DFT results

Within DFT-PBEsol, chalcopyrite CuBSe2 (space group I-42d) is found to have a lowest optical phonon at the zone centre (negative if imaginary) of 74.75 cm⁻¹, a mean electronic relative permittivity of 9.947 and a long-wavelength refractive index (mean over directions) of 3.154.

NaCuGa2O4 (space group P-6m2, hexagonal) was studied in DFT-HSE06, where its lowest optical phonon at the zone centre (negative if imaginary) equals -143.7 cm⁻¹.

Within DFT-r2SCAN, KRbAg2ZrTe4 (space group P2, monoclinic) is found to have a lowest optical phonon at the zone centre (negative if imaginary) of 36.31 cm⁻¹.

Within DFT-r2SCAN, Zn2STe (space group R3m) is found to have a lowest optical phonon at the zone centre (negative if imaginary) of 37.42 cm⁻¹.